{"compound": "ordered Mg0.5Cd0.5Cl2", "system": "free-standing 2D crystal", "method": "HSE06@PBE", "valence band maximum below the vacuum level [eV]": 8.86}
{"compound": "BiSbS3", "system": "free-standing 2D crystal", "method": "PBE+D3", "remark": "doubtful", "valence band maximum below the vacuum level [eV]": 6.08}
{"compound": "HfTiS2Se2", "system": "free-standing 2D crystal", "method": "PBEsol", "valence band maximum below the vacuum level [eV]": 5.53}
{"compound": "HfZrSiGeTe8", "system": "free-standing 2D crystal, uniaxial Δa/a0 = +2% at fixed transverse dimensions, with a the shortest lattice vector", "method": "r²SCAN", "remark": "doubtful", "valence band maximum below the vacuum level [eV]": 5.09}
{"compound": "CdI2 (cadmium iodide)", "system": "free-standing 2D crystal, biaxial in-plane strain ε = -0.8%", "method": "HSE06", "valence band maximum below the vacuum level [eV]": 6.88}
{"compound": "BiSb3Se3Te3", "system": "free-standing 2D crystal, biaxial in-plane strain ε = -1.2%", "method": "PBEsol", "remark": "doubtful", "valence band maximum below the vacuum level [eV]": 4.85}
{"compound": "HAlO2", "system": "free-standing 2D crystal", "method": "r²SCAN+D4", "valence band maximum below the vacuum level [eV]": 6.06}
{"compound": "PbSnO2 (lead tin oxide)", "system": "free-standing 2D crystal, uniaxial Δa/a0 = +0.75%, with a the shortest lattice vector", "method": "revPBE", "remark": "doubtful", "valence band maximum below the vacuum level [eV]": 5.38}